formula	symmetry	system	method	remark	surface energy γ [J m-2]
(1 0 1)-oriented tetragonal AuGaSe2 surface	P4_2/m, #84	17.6 Å slab	DFT-LDA	doubtful: it includes the strain energy of another functional's geometry	0.31
(0 1 0)-oriented orthorhombic Ni4Ru surface	Immm, #71	3.5 Å slab	GGA-PBEsol	-	2.71